DFT results

According to RPBE//r2SCAN+rVV10, the ligand transfer F* + In(CH3)3 → CH3* + InF(CH3)2, which hands CH3 to a top Si atom (originally bonded to 3 N and 1 F) on F/NH-terminated β-Si3N4(0001) (6.0 F/nm², 6.0 NH/nm²) (surface unit cell of 1.50 nm²) (remark: r2SCAN+rVV10 missed its lab check on barriers; a higher saddle may lie on the way) has an energy barrier from the adsorbed state of 2.25 eV, a ΔETS (relative to the separated reactants) of 2.45 eV, a reverse barrier from the adsorbed products of 1.90 eV and an overall activation energy with desorption included, taken as the largest climb from any state to a later one of 2.45 eV.
According to r2SCAN+rVV10, the reaction B(C2H5)2* → BH(C2H5)* + C2H4(g) (β-hydride elimination; the group's β H atom goes to the B atom that bore the alkyl) at the two atoms of one dimer (Ge-B(C2H5)2 and Ge-H) on otherwise hydrogen-terminated Ge(001) 2x1 surface (surface cell area 2.56 nm²) (remark: not checked against measurements; a lower path may exist; no saddle was found) has an activation energy Ea of 1.72 eV.
At the HSE06-D3(BJ)//r2SCAN+rVV10 level, the etch step (*Ge)(*Si)(*SiH)GeH + HF(g) → (*Ge)(*SiH)GeHF + *SiH (HF breaking the Ge-Si back bond) on dimerized Si0.5Ge0.5(100)-(2×1) with all dimer atoms singly capped by hydrogen (reacting Ge with initial Ge–H 1.54 Å, Ge–Si 2.40 and 2.46 Å and Ge–Ge 2.44 Å, 2.40 Å bond cleaved, 1.22 nm² supercell) (remark: r2SCAN+rVV10 missed its lab check on barriers; one random arrangement of the alloy) shows an activation energy Ea with respect to the adsorbed reactant state of 2.00 eV, a ΔETS vs. isolated reactants of 1.80 eV, a backward barrier of 1.39 eV and an overall activation energy (maximum energy increase from any state to any subsequent state) of 2.00 eV.
At the r2SCAN+rVV10 level, the reaction Ga(C2H5)3(g) → Ga(C2H5)2* + C2H5* (dissociative adsorption; Ga(C2H5)2 goes to the N atom and C2H5 to the In atom) at two bonded surface atoms (bare In and bare N) on clean (10-10)-oriented InN surface (surface cell area 1.61 nm²) (remark: this method missed its lab check on barriers) shows an energy barrier measured from the adsorbed state of 0.12 eV, an energy of the transition state above the separated reactants of -2.13 eV and a reverse activation barrier Ea(rev) of 0.76 eV.